DFT results

- antimony in place of an ruthenium atom in amorphous Ru80P20, averaged over sites: DFT (r2SCAN) (remark: not checked against measurements; a learned potential made the glass; sites were chosen for an easy hop of the host's atom) vacancy binding energy, E_b, with a neighbouring Ru vacancy (positive if attractive) 0.60 eV
- indium in place of an ruthenium atom in amorphous Ru72B28, averaged over sites: RPBE on r2SCAN geometries (remark: not checked against measurements; a learned potential made the glass; some hops differ from the host atom's; sites were chosen for an easy hop of the host's atom) vacancy binding energy, E_b, with a neighbouring Ru vacancy (positive if attractive) 0.57 eV
- Sb on Ru's site in amorphous Ru70Ta30, mean over sites: RPBE on r2SCAN geometries (remark: not checked against measurements; a learned potential made the glass; only 2 sites gave a value; sites were chosen for an easy hop of the host's atom) vacancy binding energy, E_b, with a neighbouring Ru vacancy (positive if attractive) 0.55 eV, E_m into a neighbouring V_Ru 0.23 eV
- boron in place of an ruthenium atom in amorphous Ru50Ti50, averaged over sites: RPBE on r2SCAN geometries (remark: not checked against measurements; a learned potential made the glass; only 1 site gave a value; sites were chosen for an easy hop of the host's atom) vacancy binding energy, E_b, with a neighbouring Ru vacancy (positive if attractive) -0.26 eV, E_m into a neighbouring V_Ru 0.60 eV